MVS predicts that the (001) surface of Ca2SiO4 [C2/c] (8.9 Å film) has an IP of 6.82 eV.
PBEsol+D3(BJ) predicts that a sheet of Sn2S3 has an IP of 5.58 eV.
PBEsol gives a (11-20)-oriented VZnInF6 surface [P312, No. 149] (10.7 Å thick film) an IP of 4.63 eV.
SOGGA11 predicts that a sulfur substitutional on oxygen (S(O)) (4-fold site) in ZnCu2SiO4 [C2/m, No. 12] (1 out of 16) (remark: doubtful: it includes the strain energy of another functional's geometry) has a substitution energy of 2.89 eV.
WC gives Al3PtTa2 [P63/mmc, No. 194] a 589 nm reflectivity of 49.26 %, a n(589 nm) of 3.630, an imaginary part of the refractive index at 589 nm of 2.680, a n(193 nm) of 2.042 and an imaginary part of the refractive index at 193 nm of 2.563.
SevenNet-0 (machine-learned potential) predicts that a (1 0 0)-oriented AlIr2NbCa surface [I-4m2, No. 119] (6.2 Å thick film) has a surface energy of 1.37 J/m2.
r²SCAN gives neutral hydrogen in an interstitial position (H(i)) in In5AgCa2 [I4/mmm, No. 139] (32 atoms/cell) a mean density of states in a window of roughly ±0.4 eV centred on E_F of 0.409 states/eV per atom.
r²SCAN predicts that the (001) surface of ZrVSb [I4/mmm] (14.3 Å film) has a surface energy of 1.06 J/m2.
PBEsol predicts that the (101) surface of Cs2Ga3 [I4/mmm] (17.3 Å film) has a WF of 1.70 eV.
r²SCAN+rVV10 gives a (0 1 0)-oriented V3C2 surface [Cmcm, No. 63] (18.6 Å thick film) a surface energy of 4.30 J/m2.
r²SCAN gives a neutral vacancy on the palladium sublattice (V(Pd)) (12-fold site) in SnPd5Ge [P4/mmm, No. 123] (28 atoms/cell) a mean outward relaxation of the nearest neighbours around the defect of -0.028 Å and a maximum host-atom displacement of 0.041 Å.
HSE06 predicts that a (1 1 0)-oriented CuTa5 surface [C2/m, No. 12] (6.4 Å thick film) has a WF of 4.05 eV.
PBEsol gives a neutral vacancy on the vanadium sublattice (v(V)) (site 3 of 3) in NbTa2V3C6 [P4mm, No. 99] (48-atom host supercell, chemical potentials taken from the elemental phases) a formation enthalpy of 4.70 eV.
rMGGAC predicts that a vanadium substitutional on tungsten (site 2 of 3) in W3Ta3C2N4 [P3m1, No. 156] (V doping level: 8.33%) has a mean density of states in a window of roughly ±0.4 eV centred on E_F of 0.126 states/eV per atom.
HSE06 gives a cadmium substitutional on calcium (Cd(Ca)) in YCa6Se8 [I4/mmm, No. 139] (1 out of 12) a substitution energy of 3.37 eV.
OFR2 predicts that La substituting for Y in YFe2Ga2C [P4/mmm] (1 in 4) (remark: doubtful: it includes the strain energy of another functional's geometry) has a substitution energy of 0.37 eV.
r²SCAN+D3(BJ) predicts that P substituting for S in YCu2Sb2S2O4 [I4/mmm] (1 in 8) has a mean density of states in a window of roughly ±0.4 eV centred on E_F of 0.263 states/eV per atom.
PBEsol predicts that a chlorine substitutional on selenium (Cl(Se)) (site 1 of 3) in Zn6Hg2S5Se3 [R3m, No. 160] (1 out of 9) has a calculated occupied-unoccupied gap of 0.000 eV.
r²SCAN gives a (11-20) film of Ba2AgSi (about 9 Å thick (on the ordered crystal's own axes), with Au for the outermost Ag) (remark: doubtful: a missing or small moment may come from starting with too little spin, or none) a mean density of states in a window of roughly ±0.2 eV centred on E_F of 0.582 states/eV per atom.
TASK predicts that V2SiO5 [I41/amd, No. 141] has a largest single-site spin moment (m_max) of 2.033 μ_B.
HSE06 gives a neutral vacancy on the phosphorus sublattice (V(P)) (next to 3 Al and 1 Ga) in ordered Ga0.125Al0.875P [P-42m, No. 111] (64-atom host supercell, chemical potentials taken from the elemental phases) a formation enthalpy of 4.56 eV.
r²SCAN+D3(BJ)-ATM predicts that a (0 1 0)-oriented wolframite-type NbScO4 surface (5.7 Å thick film) (remark: doubtful: the cells may differ in a second way, such as a distortion that only some of them made, so their differences needn't come from the stated change) has a surface energy of 1.05 J/m2.
r²SCAN gives a (1 1 0)-oriented NaCl-type AmP surface (10.0 Å thick film) a mean density of states in a window of roughly ±0.2 eV centred on E_F of 1.464 states/eV per atom, a spin polarisation near the Fermi level of 94.68 % and a largest single-site spin moment (m_max) of 6.444 μ_B.
HSE06 predicts that a hydrogen substitutional on oxygen (H(O)) (3-fold site) in M-TaYO4 [C2/c, No. 15] (1 out of 16) (remark: doubtful: differences from other cells or methods may come from unequal k-meshes, smearings or other settings) has a largest single-site spin moment (m_max) of 0.369 μ_B.
LDA gives an arsenic substitutional on silicon (As(Si)) in IrSrSi [P213, No. 198] (1 out of 8) a mean density of states in a window of roughly ±0.4 eV centred on E_F of 0.566 states/eV per atom.
PBEsol predicts that InZnAsTe [R3m, No. 160] (remark: doubtful: the gap is so narrow that the bands may be inverted) has a m_e* of 0.03 m_0.
PBEsol predicts that a mercury substitutional on indium (Hg(In)) (next to 11 Ag and 1 In) in In3Ag13 [Amm2, No. 38] (1 out of 6) has a substitution energy of 0.22 eV.
MN15-L predicts that an oxygen substitutional on nitrogen (O(N)) (site 5 of 5) in Al2Ga4N5As [P3m1, No. 156] (1 out of 15) has a mean density of states in a window of roughly ±0.4 eV centred on E_F of 0.140 states/eV per atom.
PET-OMAD-S (machine-learned potential) predicts that the (100) surface of Cu2BSe3 [Cmc21] (16.4 Å film) has a surface energy of 0.37 J/m2.
HSE06 gives a neutral vacancy on the copper sublattice (V(Cu)) in Zn2Cu4Y [I4/mmm, No. 139] (28 atoms/cell) a mean density of states in a window of roughly ±0.4 eV centred on E_F of 0.360 states/eV per atom.
HSE06 predicts that a thin (100)-oriented layer of Zr2Ge (ca. 10 Å thick, outermost zirconium exchanged for hafnium) has a WF of 3.83 eV.
HSE06 predicts that a (10-10)-oriented GaZnIr surface [P-62m, No. 189] (20.5 Å thick film) has a mean density of states in a window of roughly ±0.2 eV centred on E_F of 0.327 states/eV per atom.